Simulation summary

1. InAlN2 (Pna21): HSE06 length of lattice vector a 5.708 Å, length of lattice vector b 6.632 Å, unit-cell parameter c 5.347 Å, ρ 5.573 g/cc, average nearest-neighbor distance 1.951 Å, shortest interatomic distance 1.881 Å
2. rhombohedral Eu2 I1 P1(112̄0) slab (No. 166), thickness t = 6.4 Å: HSE06 ionization potential (IP) 3.19 eV